Simulation summary

Formula & Case & Functional & Remark & Stable charge state q at EF = EV (4H-SiC) [e] & Stable charge state at the CBM of 4H-SiC [e] \\
\hline
O vacancy with added 2 H near the interface of SiO2 on the polar faces of 4H-SiC (model 3) & 0.8 Å inside the amorphous SiO₂ layer from interface 1, which it forms with the Si face ((0001)) of 4H-SiC & DFT-r2SCAN & one site in one model; shallow levels aren't counted & 2 & 0.00 \\
interstitial H near the interface of Al2O3 on 4H-SiC(0001) & 5.1 Å into the 4H-SiC from interface 2, the C face, (000-1), of 4H-SiC against Al2O3, bonded to 1 C + 1 Si at charge +1, bonded to 3 Si at charge -1 & DFT-HSE06 & one site in one model; shallow levels aren't counted & 1 & -1 \\